compound, space group, theory, result
Fe5PdPt6, Cmmm, r²SCAN, states at Fermi level with spin-orbit coupling 0.55 per eV per atom
LiPt7, Fm-3m, r²SCAN, states at Fermi level with spin-orbit coupling 1.12 per eV per atom; cohesive energy with spin-orbit coupling 4.96 eV/atom
CaPt2Zn, R-3m, r²SCAN, states at Fermi level with spin-orbit coupling 0.34 per eV per atom; cohesive energy with spin-orbit coupling 4.35 eV/atom
GdY2Mg3Ru2Pt, Amm2, r²SCAN, states at Fermi level with spin-orbit coupling 0.30 per eV per atom
Hf2Mn3Fe, R-3m, r²SCAN, states at Fermi level with spin-orbit coupling 0.86 per eV per atom; cohesive energy with spin-orbit coupling 4.53 eV/atom
Ba6Bi2NSe, P21/c, r²SCAN+rVV10, states at Fermi level with spin-orbit coupling 0.50 per eV per atom
LaMg4Sn2, P42/mnm, r²SCAN, states at Fermi level with spin-orbit coupling 0.31 per eV per atom
SrPt3Zn2, P6/mmm, r²SCAN, states at Fermi level with spin-orbit coupling 0.34 per eV per atom
SrZrBi2, R-3m, r²SCAN+rVV10, states at Fermi level with spin-orbit coupling 0.26 per eV per atom
Sr3Pt2Al9, Immm, r²SCAN, states at Fermi level with spin-orbit coupling 0.39 per eV per atom
HfGa, Cmcm, r²SCAN, states at Fermi level with spin-orbit coupling 0.46 per eV per atom
HfNi3Pt4, I4/mmm, r²SCAN, states at Fermi level with spin-orbit coupling 0.96 per eV per atom; cohesive energy with spin-orbit coupling 5.55 eV/atom
La2SbTe, P4/mmm, r²SCAN+rVV10, states at Fermi level with spin-orbit coupling 0.41 per eV per atom
SrMgAu2Al, I-4m2, r²SCAN, states at Fermi level with spin-orbit coupling 0.50 per eV per atom
LaAu2Ge3, I4/mmm, r²SCAN, states at Fermi level with spin-orbit coupling 0.32 per eV per atom
Sn4AsTeSe2, P2/m, r²SCAN+rVV10, states at Fermi level with spin-orbit coupling 0.33 per eV per atom
La2CoPt3Ge4, P-4m2, r²SCAN, states at Fermi level with spin-orbit coupling 0.44 per eV per atom
Ti2Au3Zn3, R3m, r²SCAN, states at Fermi level with spin-orbit coupling 0.30 per eV per atom
Co2NiPtN, P4/mmm, r²SCAN, states at Fermi level with spin-orbit coupling 0.87 per eV per atom; cohesive energy with spin-orbit coupling 4.76 eV/atom
Hf2BiP, P6_3/mmc, r²SCAN, states at Fermi level with spin-orbit coupling 0.21 per eV per atom
Tl3Cu2CrF9, C2/m, r²SCAN+U, states at Fermi level with spin-orbit coupling 0.08 per eV per atom
HfCo6Ga6, Immm, r²SCAN, states at Fermi level with spin-orbit coupling 0.25 per eV per atom
Ta2Nb3Mo2, C2/m, r²SCAN, states at Fermi level with spin-orbit coupling 0.92 per eV per atom
Hf2Te3Se, P-3m1, r²SCAN+rVV10, states at Fermi level with spin-orbit coupling 0.11 per eV per atom
YbPtSi, Pnma, r²SCAN, states at Fermi level with spin-orbit coupling 1.89 per eV per atom
Zr4GaSn, P4/mcc, r²SCAN, states at Fermi level with spin-orbit coupling 0.79 per eV per atom
ScMgSn2, P4/mmm, r²SCAN, states at Fermi level with spin-orbit coupling 0.54 per eV per atom
Hf5CrSb2, I4/mcm, r²SCAN, states at Fermi level with spin-orbit coupling 0.62 per eV per atom
ThCr2Si2-type HoIr2Si2, -, r²SCAN, states at Fermi level with spin-orbit coupling 0.36 per eV per atom
Ti2Ir6B, P4/mmm, r²SCAN, states at Fermi level with spin-orbit coupling 0.34 per eV per atom; cohesive energy with spin-orbit coupling 6.62 eV/atom
Mg4Pt2AlGe, P-6m2, r²SCAN, states at Fermi level with spin-orbit coupling 0.15 per eV per atom
Ag5Sb, C2/m, r²SCAN, states at Fermi level with spin-orbit coupling 0.31 per eV per atom